First-principles data

Compound, Symmetry, Case, Method, C_Q(⁶⁹Ga) [MHz], Site spin magnetisation (Voronoi-cell integration) [electrons]
wurtzite GaN, "P63mc, hexagonal", "(B(Ga) + Be(Ga)) complex, charge 0, spin 1/2, about Cs symmetry, nucleus: Ga with 4 N at 1.95 Å, 4.5 Å from the atom with the most spin, mean of 2 alike", r2SCAN on HSE06 geometries, 1.91, 0.000